Calculated properties

When the reaction Si-H + HBr → Si-Br + H2 of one molecule with one Si-H bond in hydrogenated amorphous silicon carbonitride (SiCN:H) with 39% H (modelled as Si36N22C28H54) (at one 1.49 Å bond picked as typical, with the attacked Si bonded to 2 H and 2 C, and the leaving H to 1 Si, before the molecule comes) is calculated with r2SCAN+rVV10 (remark: the glass is a bond-switching model), the Bader charge of the attacked Si is 2.70 e and the Bader charge of the leaving H is -0.67 e.
We ran r2SCAN+rVV10 on the reaction Si-CH3 + NH3 → Si-NH2 + CH4 of one molecule with one Si-CH3 bond in organosilicate glass (SiCOH) with CH3/Si = 2/3 (Si27C18O45H54 model) (transition-state structure for one Si–C bond (initially 1.83 Å) chosen for its low-lying TS, where the attacked Si has 3 O and 1 C neighbors and the leaving C has 3 H and 1 Si, at 110°, 110° and 113° to the bond) (remark: the glass is a bond-switching model) and found that its Bader charge of the attacked Si is 3.19 e, its Bader charge of the leaving C is -0.45 e, its Bader charge of the molecule's N is -1.51 e and its Bader charge of the transferred H is 0.46 e.